{"compound": "amorphous HfO2/monolayer WSe2 stack", "system": "Se atom (bonded to 3 W at 2.51 to 2.52 Å; 1.6 Å into the monolayer WSe2 from the interface) in a stack", "method": "HSE06 ΔSCF on HSE06+D3(BJ) geometries", "remark": "atoms' shifts narrowly missed their lab check; one small model of the interface", "core-level Se 3d binding-energy shift (relative to the mean line inside the monolayer WSe2) [eV]": 0.01}
{"compound": "diamond cubic Si", "space_group": "Fd-3m", "system": "In on Si's site next to Se on Si's site, charge +1, atom: Se with 3 Si at 2.45 Å and 1 In at 2.77 Å, part of the defect", "method": "PBEsol ΔSCF on r2SCAN geometries", "remark": "such values missed their lab check, which had only other elements; one k-point can split like atoms by about 0.3 eV; less sure, as charge may have moved towards the hole", "core-level Se 3d binding-energy shift (relative to Se on Si's site at charge 0) [eV]": 0.66}
{"compound": "2H-WSe2", "space_group": "P63/mmc", "system": "H_i–H_i complex, 2H polytype, at the measured lattice, charge 0, atom: Se with 3 W at 2.50 to 2.52 Å, 2.2 Å from the defect", "method": "r2SCAN ΔSCF", "remark": "such values missed their lab check, which had only other elements", "core-level Se 3d binding-energy shift (relative to the perfect crystal) [eV]": 0.05, "initial-state part of the Se 3d shift (relative to the perfect crystal) [eV]": 0.04, "final-state (screening) part of the Se 3d shift (relative to the perfect crystal) [eV]": 0.01}